DFT results

At the HSE06 level, a Si vacancy near the interface of SiO2 on the polar faces of 4H-SiC (1.3 Å into the 4H-SiC from interface 2, the C face, (000-1), of 4H-SiC against SiO2, at a site bonded to 4 C) (remark: one site in one model; a metastable level; the defect moves or rebonds away from this site; this method missed its lab check) shows a transition level above valence band of 4H-SiC (+1/0) of 2.62 eV, a transition level below conduction band of 4H-SiC (+1/0) of 0.51 eV, a transition level above valence band of amorphous SiO2 (+1/0) of 4.99 eV, a transition level below conduction band of amorphous SiO2 (+1/0) of 2.48 eV, a transition level above valence band of 4H-SiC (0/-1) of 2.48 eV and a transition level below conduction band of 4H-SiC (0/-1) of 0.66 eV.
At the HISS level, an O vacancy near the interface of Al2O3 on 4H-SiC(0001) (1.8 Å into the amorphous Al2O3 from interface 2, the C face, (000-1), of 4H-SiC against Al2O3, at a site bonded to 3 Al) (remark: one site in one model; the same calculation in HSE06 missed its lab check) shows a transition level above valence band of 4H-SiC (+1/0) of 1.69 eV.